DFT results

DFT-r2SCAN run on RhZnAl2 (space group I-4m2) finished: real part ε1 of the complex permittivity for 633 nm light = 1.8, Im(ε) at 633 nm = 15
DFT-r2SCAN run on Ni6CuZn5 (space group Immm) finished: real part ε1 of the complex permittivity for 633 nm light = -8.3, Im(ε) at 633 nm = 15
DFT-r2SCAN run on MgCu2Al5 (space group Immm, orthorhombic) finished: real part ε1 of the complex permittivity for 633 nm light = -24, Im(ε) at 633 nm = 35
DFT-r2SCAN run on HfPt7 (space group I4/mmm, tetragonal) finished: real part ε1 of the complex permittivity for 633 nm light = -7.7, Im(ε) at 633 nm = 30
r2SCAN+rVV10 run on Ba4PI2Br (space group P2/m, monoclinic) finished: real part ε1 of the complex permittivity for 633 nm light = 1.6, Im(ε) at 633 nm = 0.70
DFT-r2SCAN run on Ca8N (space group Fm-3m) finished: real part ε1 of the complex permittivity for 633 nm light = -6.4, Im(ε) at 633 nm = 4.8
DFT-r2SCAN run on Ca2B5 (space group C2/c) finished: real part ε1 of the complex permittivity for 633 nm light = 3.9, Im(ε) at 633 nm = 12
DFT-r2SCAN run on Hg (space group Cmmm) finished: real part ε1 of the complex permittivity for 633 nm light = 12, Im(ε) at 633 nm = 14
DFT-r2SCAN run on La2ScPd4Sb3 (space group P-4m2, tetragonal) finished: real part ε1 of the complex permittivity for 633 nm light = 3.9, Im(ε) at 633 nm = 14
DFT-r2SCAN run on MgAg6Ga (space group P4/mmm, tetragonal) finished: real part ε1 of the complex permittivity for 633 nm light = -18, Im(ε) at 633 nm = 8.3
DFT-r2SCAN run on YMgPdPt (space group F-43m, cubic) finished: real part ε1 of the complex permittivity for 633 nm light = -11, Im(ε) at 633 nm = 9.3
DFT-r2SCAN run on NbRuAs (space group P-62m, hexagonal) finished: real part ε1 of the complex permittivity for 633 nm light = 6.7, Im(ε) at 633 nm = 31
DFT-r2SCAN run on Zr2SiAs3 (space group P-4m2) finished: real part ε1 of the complex permittivity for 633 nm light = 9.4, Im(ε) at 633 nm = 19
DFT-r2SCAN run on Pd3Au4Zn4 (space group Immm) finished: real part ε1 of the complex permittivity for 633 nm light = -14, Im(ε) at 633 nm = 9.2
DFT-r2SCAN run on MgPd2In (space group P4/mmm) finished: real part ε1 of the complex permittivity for 633 nm light = -8.1, Im(ε) at 633 nm = 4.1
DFT-r2SCAN run on VMnFe2 (space group P4/mmm) finished: real part ε1 of the complex permittivity for 633 nm light = 6.0, Im(ε) at 633 nm = 28
DFT-r2SCAN run on Ag4AuGa4 (space group I4/mmm) finished: real part ε1 of the complex permittivity for 633 nm light = -26, Im(ε) at 633 nm = 23
DFT-r2SCAN run on ZrPd15Sn4 (space group P4/mmm, tetragonal) finished: real part ε1 of the complex permittivity for 633 nm light = -6.3, Im(ε) at 633 nm = 35
DFT-r2SCAN run on Pd3AuP8 (space group R-3, rhombohedral) finished: real part ε1 of the complex permittivity for 633 nm light = 14, Im(ε) at 633 nm = 23
DFT-r2SCAN run on ScRhIrZn (space group F-43m) finished: real part ε1 of the complex permittivity for 633 nm light = -2.8, Im(ε) at 633 nm = 17
DFT-r2SCAN run on BaNiAl9 (space group P63/mmc) finished: real part ε1 of the complex permittivity for 633 nm light = -8.6, Im(ε) at 633 nm = 35
DFT-r2SCAN run on Mg2Ni5B2As (space group P4/mbm, tetragonal) finished: real part ε1 of the complex permittivity for 633 nm light = -1.5, Im(ε) at 633 nm = 19
DFT-r2SCAN run on SrPd4In (space group F-43m, cubic) finished: real part ε1 of the complex permittivity for 633 nm light = -8.2, Im(ε) at 633 nm = 21
DFT-r2SCAN run on Ca2Pt2Al3Sn (space group Cm) finished: real part ε1 of the complex permittivity for 633 nm light = 1.4, Im(ε) at 633 nm = 14